Relaxed structures from a DFT study of these cases:
- H2 adsorbed on wurtzite CoO(0001) with 5.7 bridging OH per nm² (a model of cobalt's native oxide), carrying the product of Ru(dmbd)(CO)3 → Ru(dmbd)(CO)2* + CO
- the reaction Ru(dmbd)(CO)2* + H2 → Ru(dmbd)(CO)2(H2) (which leaves the surface) on wurtzite CoO(0001) with 5.7 bridging OH per nm² (a model of cobalt's native oxide), carrying the product of Ru(dmbd)(CO)3 → Ru(dmbd)(CO)2* + CO
- the reaction Ru(dmbd)(CO)2* + H2 → RuH(CO)2(dmbd·H)* on wurtzite CoO(0001) with 5.7 bridging OH per nm² (a model of cobalt's native oxide), carrying the product of Ru(dmbd)(CO)3 → Ru(dmbd)(CO)2* + CO
- the reaction Ru(dmbd)(CO)2* + H2 → Ru(dmbd)(CO)(H2)* + CO on wurtzite CoO(0001) with 5.7 bridging OH per nm² (a model of cobalt's native oxide), carrying the product of Ru(dmbd)(CO)3 → Ru(dmbd)(CO)2* + CO

They can include metastable forms and reference structures, such as a clean host or a free molecule. Learned potentials proposed many of the starting structures, and made any amorphous part.

A slab (C8Co48H28O58Ru), relaxed in r2SCAN+rVV10 with the first 40 atoms held:
143
Lattice="12.7368 0 0 -6.3684 11.0304 0 0 0 30" pbc="T T F"
H 1.754 0.906 6.001
H 8.122 0.905 6.001
H 0.161 3.662 6
H 6.529 3.664 6.001
H -1.429 6.42 6.001
H 4.937 6.42 6.001
H -3.023 9.176 6.001
H 3.343 9.178 6.001
O 1.616 0.842 6.953
O 7.983 0.842 6.953
O 4.662 0.851 7.036
O 11.029 0.853 7.035
O 0.023 3.598 6.952
O 3.07 3.609 7.035
O 6.391 3.6 6.953
O 9.437 3.61 7.036
O -1.568 6.356 6.953
O 1.477 6.366 7.036
O 4.799 6.357 6.953
O 7.845 6.368 7.035
O -3.161 9.113 6.953
O -0.115 9.124 7.035
O 3.206 9.114 6.953
O 6.253 9.126 7.036
Co -0.131 1.685 7.573
Co 6.238 1.686 7.574
Co -1.722 4.443 7.574
Co 4.645 4.444 7.574
Co -3.314 7.199 7.574
Co 3.053 7.201 7.574
Co -4.906 9.958 7.574
Co 1.46 9.959 7.574
Co 3.228 1.888 7.74
Co 9.595 1.89 7.74
Co 1.635 4.645 7.739
Co 8.002 4.647 7.74
Co 0.044 7.403 7.741
Co 6.411 7.405 7.74
Co -1.55 10.16 7.74
Co 4.818 10.162 7.739
O 6.333 1.789 9.511
O -0.093 1.892 9.529
O 4.754 4.525 9.518
O -1.623 4.613 9.535
O 3.186 7.303 9.503
O -3.263 7.404 9.508
O 1.58 10.061 9.506
O -4.871 10.191 9.518
O 3.215 1.787 9.71
O 9.522 1.93 9.692
O 1.635 4.539 9.718
O 7.974 4.669 9.705
O 0.044 7.315 9.69
O 6.367 7.423 9.7
O -1.546 10.08 9.693
O 4.769 10.178 9.689
Co 7.937 0.879 10.125
Co 6.373 3.633 10.133
Co 4.777 6.376 10.133
Co -1.665 6.474 10.117
Co 3.179 9.148 10.135
Co -3.268 9.258 10.104
Co 1.495 0.991 10.187
Co -0.054 3.705 10.252
Co 1.65 6.404 10.337
Co 4.816 0.884 10.388
Co 11.094 0.99 10.363
Co 3.233 3.623 10.399
Co 9.558 3.765 10.416
Co 7.952 6.515 10.398
Co 0.049 9.162 10.353
Co 6.347 9.273 10.391
O 8.023 0.675 12.021
O 6.49 3.431 12.036
O 4.851 6.176 12.037
O -1.763 6.551 12.028
O 3.267 8.959 12.03
O -3.352 9.341 12.015
O 1.404 1.131 12.124
O -0.044 3.737 12.215
O 11.023 1.021 12.329
O 1.712 6.377 12.314
O 0.098 9.09 12.336
O 4.903 0.796 12.38
O 3.328 3.518 12.405
O 9.561 3.828 12.415
O 7.909 6.565 12.394
O 6.312 9.315 12.375
Co 5.008 4.432 12.832
Co 1.673 4.499 12.847
Co -0.026 7.205 12.802
Co 3.386 7.218 12.835
Co -3.214 7.57 12.824
Co -1.624 9.926 12.848
Co 1.767 9.958 12.826
Co -4.817 10.308 12.83
Co 3.172 1.624 12.907
Co 6.57 1.683 12.858
Co 9.362 1.9 12.863
Co -0.122 1.951 12.939
Co 7.828 4.65 12.889
Co -1.537 4.823 12.902
Co 6.195 7.411 12.863
Co 4.588 10.125 12.984
O 2.641 0.218 14.193
O -0.614 6.01 14.236
O -2.226 8.605 14.21
O 7.958 1.964 14.26
O 6.372 4.74 14.261
O 4.764 7.496 14.251
O 3.065 10.205 14.279
H 0.085 5.568 14.745
H -3.14 10.705 14.733
C -0.307 1.08 14.753
O 1.363 4.169 14.758
H 6.241 5.515 14.819
H -1.624 8.082 14.754
O 5.844 10.943 14.833
H 7.881 2.718 14.854
H 4.647 8.236 14.859
H 2.93 10.962 14.861
H 2.191 4.101 15.244
H 5.157 2.793 15.28
H 4.764 2.161 15.371
C -1.735 3.599 15.401
Ru -0.059 2.734 15.639
O 9.922 3.974 15.59
H 2.624 1.876 16.3
C 1.629 1.803 16.723
H 1.315 0.79 16.938
C -0.998 1.821 17.319
H 3.024 3.959 17.313
H 10.66 1.899 17.424
H 12.109 0.811 17.458
C 1.158 2.909 17.49
H 1.621 5.031 17.486
C -0.229 2.944 17.805
C 2.052 4.077 17.794
H -1.925 4.146 18.317
H -0.401 5.039 18.34
C -0.864 4.077 18.554
H 2.23 4.129 18.871
H -0.78 3.898 19.631

A slab (C8Co48H28O58Ru), relaxed in r2SCAN+rVV10 with the first 40 atoms held:
143
Lattice="12.7368 0 0 -6.3684 11.0304 0 0 0 30" pbc="T T F"
H 1.754 0.906 6.001
H 8.122 0.905 6.001
H 0.161 3.662 6
H 6.529 3.664 6.001
H -1.429 6.42 6.001
H 4.937 6.42 6.001
H -3.023 9.176 6.001
H 3.343 9.178 6.001
O 1.616 0.842 6.953
O 7.983 0.842 6.953
O 4.662 0.851 7.036
O 11.029 0.853 7.035
O 0.023 3.598 6.952
O 3.07 3.609 7.035
O 6.391 3.6 6.953
O 9.437 3.61 7.036
O -1.568 6.356 6.953
O 1.477 6.366 7.036
O 4.799 6.357 6.953
O 7.845 6.368 7.035
O -3.161 9.113 6.953
O -0.115 9.124 7.035
O 3.206 9.114 6.953
O 6.253 9.126 7.036
Co -0.131 1.685 7.573
Co 6.238 1.686 7.574
Co -1.722 4.443 7.574
Co 4.645 4.444 7.574
Co -3.314 7.199 7.574
Co 3.053 7.201 7.574
Co -4.906 9.958 7.574
Co 1.46 9.959 7.574
Co 3.228 1.888 7.74
Co 9.595 1.89 7.74
Co 1.635 4.645 7.739
Co 8.002 4.647 7.74
Co 0.044 7.403 7.741
Co 6.411 7.405 7.74
Co -1.55 10.16 7.74
Co 4.818 10.162 7.739
O 6.334 1.791 9.51
O -0.094 1.892 9.529
O 4.754 4.526 9.518
O -1.622 4.613 9.534
O 3.188 7.304 9.504
O -3.263 7.403 9.507
O 1.581 10.061 9.507
O -4.873 10.189 9.517
O 3.214 1.787 9.709
O 9.523 1.929 9.692
O 1.634 4.54 9.719
O 7.974 4.669 9.705
O 0.045 7.316 9.689
O 6.365 7.422 9.701
O -1.545 10.081 9.693
O 4.768 10.178 9.69
Co 7.937 0.879 10.125
Co 6.373 3.635 10.132
Co 4.775 6.375 10.138
Co -1.665 6.475 10.115
Co 3.18 9.148 10.141
Co -3.268 9.259 10.1
Co 1.494 0.989 10.185
Co -0.054 3.704 10.252
Co 1.65 6.406 10.337
Co 4.817 0.886 10.386
Co 11.094 0.99 10.368
Co 3.233 3.622 10.397
Co 9.559 3.764 10.414
Co 7.951 6.515 10.395
Co 0.049 9.163 10.353
Co 6.344 9.272 10.392
O 8.018 0.68 12.021
O 6.488 3.433 12.034
O 4.845 6.169 12.043
O -1.762 6.554 12.024
O 3.266 8.961 12.038
O -3.351 9.338 12.01
O 1.404 1.127 12.121
O -0.044 3.738 12.216
O 11.023 1.024 12.335
O 1.71 6.381 12.314
O 0.095 9.092 12.335
O 4.902 0.8 12.378
O 3.327 3.515 12.402
O 9.56 3.829 12.413
O 7.91 6.564 12.391
O 6.309 9.311 12.376
Co 5.006 4.424 12.846
Co 1.675 4.502 12.84
Co -0.028 7.208 12.806
Co 3.386 7.219 12.839
Co -3.214 7.57 12.822
Co -1.628 9.928 12.848
Co 1.762 9.962 12.822
Co -4.818 10.302 12.825
Co 3.172 1.623 12.904
Co 6.565 1.69 12.858
Co 9.359 1.903 12.86
Co -0.117 1.951 12.938
Co 7.828 4.651 12.888
Co -1.54 4.826 12.897
Co 6.195 7.405 12.861
Co 4.588 10.123 12.999
O 2.647 0.209 14.179
O -0.62 6.007 14.234
O 4.77 7.493 14.249
O -2.226 8.603 14.208
O 7.953 1.972 14.258
O 6.376 4.735 14.258
O 3.05 10.233 14.282
H 0.081 5.564 14.74
H -3.139 10.704 14.732
C -0.286 1.077 14.757
O 1.371 4.192 14.755
H 6.244 5.502 14.828
H -1.626 8.081 14.754
O 5.851 10.942 14.831
H 2.904 11.014 14.83
H 7.868 2.726 14.852
H 4.672 8.201 14.895
H 2.198 4.16 15.244
C -1.695 3.57 15.439
Ru -0.007 2.724 15.645
O 9.959 3.936 15.623
H 2.713 1.913 16.24
H 3.615 9.261 16.552
C 1.727 1.816 16.681
H 1.436 0.793 16.886
H 3.929 8.966 17.161
C -0.891 1.775 17.336
H 3.089 3.994 17.273
H 12.236 0.769 17.45
H 10.769 1.831 17.467
C 1.25 2.9 17.472
H 1.668 5.033 17.493
C -0.131 2.905 17.818
C 2.125 4.083 17.774
H -1.839 4.066 18.377
H -0.334 4.991 18.377
C -0.772 4.017 18.591
H 2.325 4.122 18.849
H -0.661 3.83 19.665

A slab (C8Co48H26O58Ru), relaxed in r2SCAN+rVV10 with the first 40 atoms held:
141
Lattice="12.7368 0 0 -6.3684 11.0304 0 0 0 30" pbc="T T F"
H 1.754 0.906 6.001
H 8.122 0.905 6.001
H 0.161 3.662 6
H 6.529 3.664 6.001
H -1.429 6.42 6.001
H 4.937 6.42 6.001
H -3.023 9.176 6.001
H 3.343 9.178 6.001
O 1.616 0.842 6.953
O 7.983 0.842 6.953
O 4.662 0.851 7.036
O 11.029 0.853 7.035
O 0.023 3.598 6.952
O 3.07 3.609 7.035
O 6.391 3.6 6.953
O 9.437 3.61 7.036
O -1.568 6.356 6.953
O 1.477 6.366 7.036
O 4.799 6.357 6.953
O 7.845 6.368 7.035
O -3.161 9.113 6.953
O -0.115 9.124 7.035
O 3.206 9.114 6.953
O 6.253 9.126 7.036
Co -0.131 1.685 7.573
Co 6.238 1.686 7.574
Co -1.722 4.443 7.574
Co 4.645 4.444 7.574
Co -3.314 7.199 7.574
Co 3.053 7.201 7.574
Co -4.906 9.958 7.574
Co 1.46 9.959 7.574
Co 3.228 1.888 7.74
Co 9.595 1.89 7.74
Co 1.635 4.645 7.739
Co 8.002 4.647 7.74
Co 0.044 7.403 7.741
Co 6.411 7.405 7.74
Co -1.55 10.16 7.74
Co 4.818 10.162 7.739
O 6.322 1.788 9.512
O -0.096 1.895 9.526
O 4.775 4.542 9.509
O -1.633 4.614 9.536
O 3.18 7.294 9.507
O -3.251 7.406 9.513
O 1.571 10.054 9.509
O -4.872 10.187 9.52
O 3.213 1.78 9.702
O 9.498 1.929 9.688
O 1.638 4.545 9.711
O 7.979 4.674 9.705
O 0.041 7.308 9.696
O 6.374 7.431 9.702
O -1.546 10.077 9.697
O 4.767 10.164 9.686
Co 7.921 0.87 10.134
Co 6.38 3.632 10.131
Co 4.782 6.387 10.137
Co -1.665 6.471 10.144
Co 3.173 9.141 10.134
Co -3.269 9.26 10.12
Co 1.495 0.988 10.185
Co -0.054 3.713 10.227
Co 11.077 0.983 10.327
Co 4.809 0.881 10.398
Co 3.248 3.626 10.356
Co 9.553 3.759 10.416
Co 1.648 6.401 10.353
Co 7.957 6.521 10.397
Co 0.042 9.153 10.366
Co 6.348 9.277 10.408
O 7.987 0.663 12.029
O 6.51 3.434 12.031
O 4.864 6.193 12.039
O 3.26 8.958 12.028
O -3.363 9.348 12.033
O 1.393 1.154 12.116
O -1.759 6.503 12.063
O -0.015 3.79 12.188
O 10.987 1.009 12.285
O 3.387 3.528 12.335
O 1.717 6.363 12.341
O 4.873 0.8 12.392
O 9.559 3.802 12.422
O 7.92 6.57 12.393
O 0.083 9.061 12.353
O 6.314 9.337 12.396
Co -0.172 1.988 12.829
Co 5.034 4.447 12.833
Co -0.026 7.17 12.817
Co 3.394 7.225 12.843
Co -3.202 7.569 12.829
Co 1.752 9.948 12.828
Co -4.818 10.344 12.848
Co 3.159 1.67 12.936
Co 6.538 1.693 12.862
Co 9.338 1.878 12.88
Co 1.749 4.481 12.851
Co 7.835 4.656 12.896
Co -1.553 4.755 12.924
Co 6.207 7.425 12.872
Co -1.633 9.93 12.861
Co 4.58 10.134 12.985
O 2.584 0.291 14.223
O -0.623 5.931 14.236
O 4.77 7.512 14.249
O -2.237 8.613 14.216
O 7.929 1.949 14.252
O 6.385 4.755 14.252
O 3.061 10.197 14.272
O 1.659 3.683 14.635
C -0.37 1.263 14.683
H 6.249 5.506 14.84
H -1.646 8.123 14.798
H -3.204 10.815 14.802
O 12.165 0.112 14.871
H 7.864 2.639 14.92
H -0.035 5.658 14.947
H 4.65 8.232 14.88
H 2.925 10.932 14.882
H 2.309 3.917 15.305
Ru -0.193 3.056 15.374
C 10.852 2.892 16.055
H 1.605 1.596 16.472
O 9.794 2.845 16.517
H 0.784 5.282 16.493
C 0.654 1.91 16.927
C 0.043 4.558 16.883
H -0.884 5.126 17.038
H 0.081 0.999 17.119
C 0.856 2.693 18.182
C 0.556 3.995 18.168
H 1.345 5.791 19.03
H 2.34 1.424 19.068
C 1.393 1.904 19.335
C 0.695 4.955 19.308
H 0.704 1.097 19.605
H -0.276 5.391 19.56
H 1.564 2.513 20.221
H 1.102 4.498 20.209

A slab (C8Co48H28O58Ru), relaxed in r2SCAN+rVV10 with the first 40 atoms held:
143
Lattice="12.7368 0 0 -6.3684 11.0304 0 0 0 30" pbc="T T F"
H 1.754 0.906 6.001
H 8.122 0.905 6.001
H 0.161 3.662 6
H 6.529 3.664 6.001
H -1.429 6.42 6.001
H 4.937 6.42 6.001
H -3.023 9.176 6.001
H 3.343 9.178 6.001
O 1.616 0.842 6.953
O 7.983 0.842 6.953
O 4.662 0.851 7.036
O 11.029 0.853 7.035
O 0.023 3.598 6.952
O 3.07 3.609 7.035
O 6.391 3.6 6.953
O 9.437 3.61 7.036
O -1.568 6.356 6.953
O 1.477 6.366 7.036
O 4.799 6.357 6.953
O 7.845 6.368 7.035
O -3.161 9.113 6.953
O -0.115 9.124 7.035
O 3.206 9.114 6.953
O 6.253 9.126 7.036
Co -0.131 1.685 7.573
Co 6.238 1.686 7.574
Co -1.722 4.443 7.574
Co 4.645 4.444 7.574
Co -3.314 7.199 7.574
Co 3.053 7.201 7.574
Co -4.906 9.958 7.574
Co 1.46 9.959 7.574
Co 3.228 1.888 7.74
Co 9.595 1.89 7.74
Co 1.635 4.645 7.739
Co 8.002 4.647 7.74
Co 0.044 7.403 7.741
Co 6.411 7.405 7.74
Co -1.55 10.16 7.74
Co 4.818 10.162 7.739
O 6.32 1.775 9.518
O -0.065 1.874 9.539
O 4.779 4.545 9.506
O -1.615 4.593 9.533
O 3.182 7.315 9.502
O -3.261 7.373 9.5
O 1.55 10.061 9.516
O -4.861 10.155 9.517
O 3.234 1.797 9.701
O 9.527 1.915 9.699
O 1.63 4.567 9.712
O 7.987 4.653 9.706
O 0.032 7.358 9.693
O 6.364 7.421 9.701
O -1.545 10.112 9.696
O 4.763 10.183 9.697
Co 7.927 0.875 10.138
Co 6.38 3.619 10.12
Co 4.768 6.388 10.136
Co -1.652 6.464 10.102
Co -3.233 9.232 10.085
Co 3.155 9.16 10.131
Co 1.545 0.961 10.152
Co -0.039 3.7 10.233
Co 3.245 3.64 10.349
Co 1.631 6.437 10.332
Co 11.101 0.993 10.374
Co 9.568 3.751 10.423
Co 7.949 6.502 10.388
Co 0.015 9.194 10.423
Co 6.34 9.265 10.387
Co 4.808 0.891 10.463
O 8.022 0.692 12.041
O 6.482 3.43 12.025
O 4.807 6.171 12.039
O -1.748 6.487 12.005
O 3.222 8.973 12.031
O -3.308 9.211 11.977
O 1.503 0.982 12.093
O 0.009 3.76 12.21
O 3.309 3.566 12.321
O 1.661 6.441 12.301
O 4.839 0.844 12.438
O 11.058 1.049 12.375
O 9.57 3.811 12.429
O 7.865 6.54 12.377
O 0.02 9.15 12.409
O 6.264 9.299 12.384
Co 0.007 1.931 12.739
Co -4.78 10.173 12.731
Co 4.995 4.422 12.818
Co 1.715 4.568 12.833
Co 3.353 7.232 12.835
Co -0.084 7.253 12.842
Co -3.218 7.474 12.818
Co 1.728 9.97 12.847
Co 6.529 1.681 12.856
Co 9.359 1.896 12.901
Co 7.821 4.634 12.877
Co -1.534 4.796 12.908
Co 6.156 7.385 12.869
Co 4.561 10.161 12.899
Co 3.117 1.73 13.076
Co -1.741 9.951 13.104
O -3.402 10.861 14.023
O 6.359 4.731 14.248
O -0.601 5.951 14.239
O -2.197 8.34 14.241
O 7.924 1.993 14.265
O 4.726 7.467 14.266
O 3.116 10.248 14.256
H 2.574 2.269 14.637
H -1.624 7.745 14.74
O 1.732 4.687 14.811
H 6.228 5.5 14.814
H 0.149 5.619 14.757
H 4.616 8.229 14.847
H 7.806 2.745 14.857
H 2.991 10.985 14.864
H -3.469 10.745 14.973
C 0.341 1.009 15.097
Ru 0.97 2.731 15.06
H 2.625 4.742 15.171
O 6.313 10.951 15.206
H 5.23 2.894 15.568
C -0.728 3.285 15.723
H 4.171 1.617 16.184
O -1.752 3.501 16.197
C 4.733 2.503 16.467
H 4.536 5.581 16.576
H 2.338 1.377 16.955
C 1.776 2.302 17.04
H 5.541 2.202 17.143
C 3.909 3.581 17.091
C 2.574 3.486 17.347
C 4.661 4.847 17.386
H 2.006 5.584 17.402
H 5.731 4.653 17.469
H 0.923 2.173 17.702
C 1.831 4.655 17.949
H 0.757 4.473 17.951
H 4.323 5.334 18.302
H 2.141 4.826 18.984

A slab (C8Co48H28O58Ru), relaxed in r2SCAN+rVV10 with the first 40 atoms held:
143
Lattice="12.7368 0 0 -6.3684 11.0304 0 0 0 30" pbc="T T F"
H 1.754 0.906 6.001
H 8.122 0.905 6.001
H 0.161 3.662 6
H 6.529 3.664 6.001
H -1.429 6.42 6.001
H 4.937 6.42 6.001
H -3.023 9.176 6.001
H 3.343 9.178 6.001
O 1.616 0.842 6.953
O 7.983 0.842 6.953
O 4.662 0.851 7.036
O 11.029 0.853 7.035
O 0.023 3.598 6.952
O 3.07 3.609 7.035
O 6.391 3.6 6.953
O 9.437 3.61 7.036
O -1.568 6.356 6.953
O 1.477 6.366 7.036
O 4.799 6.357 6.953
O 7.845 6.368 7.035
O -3.161 9.113 6.953
O -0.115 9.124 7.035
O 3.206 9.114 6.953
O 6.253 9.126 7.036
Co -0.131 1.685 7.573
Co 6.238 1.686 7.574
Co -1.722 4.443 7.574
Co 4.645 4.444 7.574
Co -3.314 7.199 7.574
Co 3.053 7.201 7.574
Co -4.906 9.958 7.574
Co 1.46 9.959 7.574
Co 3.228 1.888 7.74
Co 9.595 1.89 7.74
Co 1.635 4.645 7.739
Co 8.002 4.647 7.74
Co 0.044 7.403 7.741
Co 6.411 7.405 7.74
Co -1.55 10.16 7.74
Co 4.818 10.162 7.739
O 6.333 1.789 9.511
O -0.093 1.892 9.529
O 4.755 4.525 9.518
O -1.623 4.613 9.535
O 3.187 7.302 9.503
O -3.262 7.403 9.508
O 1.579 10.062 9.506
O -4.872 10.191 9.518
O 3.215 1.787 9.71
O 9.522 1.93 9.692
O 1.635 4.539 9.718
O 7.974 4.669 9.705
O 0.044 7.315 9.689
O 6.367 7.423 9.7
O -1.546 10.081 9.693
O 4.769 10.178 9.689
Co 7.938 0.879 10.125
Co 6.374 3.633 10.134
Co 4.777 6.376 10.133
Co -1.665 6.475 10.119
Co 3.179 9.148 10.133
Co -3.268 9.258 10.104
Co 1.495 0.99 10.187
Co -0.054 3.705 10.252
Co 1.65 6.404 10.337
Co 4.816 0.885 10.388
Co 11.094 0.99 10.364
Co 3.233 3.623 10.399
Co 9.559 3.765 10.417
Co 7.952 6.515 10.397
Co 0.048 9.162 10.352
Co 6.346 9.272 10.391
O 8.024 0.675 12.021
O 6.49 3.431 12.037
O 4.851 6.176 12.036
O -1.76 6.553 12.029
O 3.267 8.958 12.028
O -3.353 9.341 12.014
O 1.403 1.131 12.124
O -0.044 3.737 12.216
O 11.022 1.02 12.331
O 1.713 6.376 12.315
O 0.096 9.09 12.335
O 4.903 0.796 12.38
O 3.328 3.518 12.405
O 9.561 3.828 12.415
O 7.91 6.566 12.394
O 6.311 9.315 12.376
Co 5.008 4.432 12.833
Co 1.673 4.498 12.847
Co -0.022 7.208 12.806
Co 3.387 7.218 12.835
Co -3.213 7.57 12.823
Co -1.626 9.926 12.847
Co 1.766 9.958 12.822
Co -4.818 10.307 12.831
Co 3.172 1.623 12.907
Co 6.57 1.683 12.858
Co 9.362 1.901 12.864
Co -0.122 1.951 12.94
Co 7.828 4.65 12.889
Co -1.536 4.824 12.902
Co 6.195 7.41 12.863
Co 4.586 10.124 12.986
O 2.641 0.217 14.192
O -0.612 6.01 14.237
O -2.227 8.606 14.211
O 7.959 1.963 14.26
O 6.372 4.74 14.261
O 4.764 7.495 14.251
O 3.06 10.194 14.279
H 0.086 5.567 14.746
H -3.141 10.704 14.733
C -0.31 1.08 14.754
O 1.364 4.169 14.759
H 6.241 5.515 14.819
H -1.625 8.084 14.755
O 5.839 10.944 14.834
H 7.882 2.717 14.855
H 4.647 8.233 14.86
H 2.925 10.951 14.861
H 2.191 4.102 15.245
H 5.159 2.793 15.28
H 4.769 2.159 15.372
C -1.734 3.599 15.404
Ru -0.058 2.734 15.64
O 9.923 3.974 15.592
H 2.626 1.876 16.298
C 1.631 1.803 16.722
H 1.318 0.789 16.937
C -0.995 1.82 17.321
H 3.025 3.96 17.31
H 10.663 1.897 17.428
H 12.113 0.81 17.458
C 1.161 2.908 17.49
H 1.622 5.03 17.488
C -0.226 2.943 17.807
C 2.054 4.076 17.793
H -1.922 4.144 18.319
H -0.398 5.037 18.345
C -0.861 4.074 18.557
H 2.235 4.127 18.87
H -0.778 3.894 19.633

A slab (C8Co48H28O58Ru), relaxed in r2SCAN+rVV10 with the first 40 atoms held:
143
Lattice="12.7368 0 0 -6.3684 11.0304 0 0 0 30" pbc="T T F"
H 1.754 0.906 6.001
H 8.122 0.905 6.001
H 0.161 3.662 6
H 6.529 3.664 6.001
H -1.429 6.42 6.001
H 4.937 6.42 6.001
H -3.023 9.176 6.001
H 3.343 9.178 6.001
O 1.616 0.842 6.953
O 7.983 0.842 6.953
O 4.662 0.851 7.036
O 11.029 0.853 7.035
O 0.023 3.598 6.952
O 3.07 3.609 7.035
O 6.391 3.6 6.953
O 9.437 3.61 7.036
O -1.568 6.356 6.953
O 1.477 6.366 7.036
O 4.799 6.357 6.953
O 7.845 6.368 7.035
O -3.161 9.113 6.953
O -0.115 9.124 7.035
O 3.206 9.114 6.953
O 6.253 9.126 7.036
Co -0.131 1.685 7.573
Co 6.238 1.686 7.574
Co -1.722 4.443 7.574
Co 4.645 4.444 7.574
Co -3.314 7.199 7.574
Co 3.053 7.201 7.574
Co -4.906 9.958 7.574
Co 1.46 9.959 7.574
Co 3.228 1.888 7.74
Co 9.595 1.89 7.74
Co 1.635 4.645 7.739
Co 8.002 4.647 7.74
Co 0.044 7.403 7.741
Co 6.411 7.405 7.74
Co -1.55 10.16 7.74
Co 4.818 10.162 7.739
O 6.334 1.79 9.511
O -0.094 1.892 9.529
O 4.754 4.525 9.519
O -1.623 4.612 9.534
O 3.189 7.304 9.503
O -3.265 7.403 9.507
O 1.579 10.063 9.507
O -4.873 10.189 9.518
O 3.215 1.787 9.709
O 9.521 1.929 9.693
O 1.634 4.539 9.718
O 7.974 4.669 9.705
O 0.044 7.318 9.689
O 6.364 7.422 9.701
O -1.545 10.08 9.693
O 4.769 10.18 9.689
Co 7.937 0.879 10.13
Co 6.373 3.634 10.133
Co 4.776 6.375 10.139
Co -1.665 6.475 10.11
Co 3.179 9.149 10.135
Co -3.268 9.258 10.102
Co 1.495 0.989 10.184
Co -0.054 3.704 10.252
Co 1.65 6.406 10.333
Co 4.817 0.884 10.386
Co 11.093 0.991 10.367
Co 3.233 3.622 10.397
Co 9.558 3.764 10.416
Co 7.949 6.515 10.398
Co 0.048 9.164 10.356
Co 6.345 9.272 10.392
O 8.02 0.676 12.027
O 6.489 3.432 12.035
O 4.845 6.167 12.043
O -1.759 6.551 12.019
O 3.267 8.961 12.029
O -3.35 9.337 12.012
O 1.405 1.13 12.12
O -0.044 3.741 12.216
O 11.023 1.027 12.335
O 1.709 6.38 12.309
O 0.097 9.092 12.339
O 4.902 0.798 12.378
O 3.327 3.516 12.403
O 9.561 3.828 12.415
O 7.907 6.565 12.394
O 6.31 9.312 12.375
Co 5.007 4.424 12.848
Co 1.675 4.502 12.839
Co -0.027 7.207 12.801
Co 3.382 7.219 12.833
Co -3.213 7.564 12.814
Co 1.767 9.959 12.828
Co -4.818 10.305 12.825
Co 3.174 1.624 12.904
Co 6.565 1.689 12.859
Co 9.358 1.903 12.869
Co -0.116 1.953 12.937
Co 7.829 4.652 12.89
Co -1.54 4.826 12.9
Co 6.188 7.404 12.868
Co -1.628 9.926 12.851
Co 4.591 10.128 12.983
O 2.647 0.213 14.18
O -0.624 6.015 14.236
O -2.226 8.595 14.21
O 7.949 1.973 14.26
O 6.378 4.736 14.26
O 4.752 7.498 14.254
O 3.07 10.203 14.281
H 0.077 5.572 14.741
H -1.618 8.067 14.741
H -3.138 10.714 14.737
C -0.28 1.083 14.754
O 1.369 4.205 14.756
H 6.252 5.5 14.834
O 5.863 10.948 14.83
H 7.862 2.729 14.852
H 4.624 8.243 14.854
H 2.938 10.958 14.866
H 2.195 4.174 15.247
H -4.606 8.286 15.336
C -1.696 3.577 15.431
H 7.387 8.322 15.414
Ru -0.007 2.733 15.641
O 9.958 3.94 15.62
H 2.711 1.924 16.24
C 1.725 1.826 16.681
H 1.434 0.804 16.888
C -0.893 1.789 17.333
H 3.086 4.007 17.262
H 12.235 0.784 17.453
H 10.767 1.847 17.462
C 1.248 2.913 17.47
H 1.666 5.044 17.497
C -0.134 2.92 17.814
C 2.125 4.093 17.771
H -1.839 4.092 18.357
H -0.326 5.004 18.386
C -0.776 4.032 18.586
H 2.334 4.128 18.844
H -0.682 3.836 19.659
